wurtzite ZnO, palladium incorporated on the zinc sublattice, charge +1, spin 3/2, about C3v symmetry, nucleus: Zn with 4 O at 1.96 to 2.01 Å, 3.29 Å from the atom with the most spin, mean of 3 alike; PBEsol on HSE06 geometries (remark: the isotropic part lacks core polarization); isotropic hyperfine coupling constant of ⁶⁷Zn: -1.09 MHz; ⁶⁷Zn dipolar hyperfine coupling T (A∥ = a_iso + 2T): -0.37 MHz
β-Ga2O3 in C2/m, defect pair of zinc incorporated on the gallium sublattice and magnesium incorporated on the gallium sublattice, charge 0, spin 1, on the Ga site with 4 O at a mean 1.84 Å and the Ga site with 6 O at a mean 2.00 Å, about C1 symmetry, nucleus: Zn with 4 O at 1.86 to 2.01 Å, part of the defect, 1.98 Å from the atom with the most spin; DD-PBE0 on HSE06 geometries (remark: the ground state is unsure; the isotropic part lacks core polarization); isotropic hyperfine coupling constant of ⁶⁷Zn: -13.4 MHz; ⁶⁷Zn dipolar hyperfine coupling T (A∥ = a_iso + 2T): 0.69 MHz
InGaZnO4 in P2/m, rhodium incorporated on the gallium sublattice, Ga and Zn ordered in rows, charge 0, spin 1, about Cs symmetry, nucleus: Zn with 4 O at 1.97 to 1.99 Å, 3.36 Å from the atom with the most spin, mean of 2 alike; r²SCAN on HSE06 geometries (remark: the isotropic part lacks core polarization); isotropic hyperfine coupling constant of ⁶⁷Zn: 2.67 MHz; ⁶⁷Zn dipolar hyperfine coupling T (A∥ = a_iso + 2T): 0.67 MHz
C in Fd-3m, Zn on C's site, charge 0, spin 1, about C2v symmetry, nucleus: Zn with 4 C at 1.78 to 1.84 Å, part of the defect, 1.84 Å from the atom with the most spin; HSE06 (remark: the isotropic part lacks core polarization); isotropic hyperfine coupling constant of ⁶⁷Zn: -45.1 MHz; ⁶⁷Zn dipolar hyperfine coupling T (A∥ = a_iso + 2T): -11.7 MHz